Computed values

Task: estimate the vdW-DF2 result for Ru(EtCp)2 adsorbed on bare Ta(110) (coverage 0.81 per nm², intact) (remark: partly dissociated, with a bond stretched by over 18%; at best metastable, as a reacted form is lower in r2SCAN+rVV10).
Answer: shortest bond from adsorbate Ru to surface Ta 2.49 Å